Simulation summary

When a free-standing (100) film of 6 cation layers cut from non-polar orthorhombic (Pbcn) Hf0.5Zr0.5O2 (indexed on a 4.9 × 5.7 × 5.2 Å cell, Hf and Zr in alternate planes, with 1 × (O replaced by 2 F) on each face per 30 Å² cell) is calculated with r2SCAN+rVV10 (remark: not checked against measurements), the mean F–cation distance for F atoms bonded to 1 cation at the surface is 1.94 Å, the mean QTAIM charge of surface fluorine bonded to 1 cation is -0.73 e, the mean bond distance from surface F to its 2 nearest-neighbor cations is 2.10 Å, the mean Bader charge of 2-coordinate fluorine at the surface is -0.75 e, the mean bond distance from surface O to its 2 nearest-neighbor cations is 1.96 Å and the mean Bader charge of 2-coordinate oxygen at the surface is -1.19 e.
When the 5-cation-layer free-standing R3 HfO2(111) slab ((hkl) referred to 5.1 × 5.1 × 5.1 Å, 1 HF adsorbed on either face per 44 Å² cell, faces denoted by the polarization sense as cut) is calculated with r2SCAN+rVV10 (remark: not checked against measurements; the film left that phase as it relaxed, and what it became depends on the search), the average bond length of F with 1 cation neighbor at the face on the positive end of the polarization is 1.94 Å, the average Bader charge of F with 1 cation neighbour(s) at the positive polar face is -0.72 e, the average metal–oxygen bond distance for O bonded to 3 cations at the positively poled surface is 2.15 Å, the average Bader charge of O_3c on the P+ surface is -1.32 e, the average metal–oxygen bond distance for O bonded to 4 cations at the positively poled surface is 2.21 Å and the average Bader charge of O_4c on the P+ surface is -1.34 e.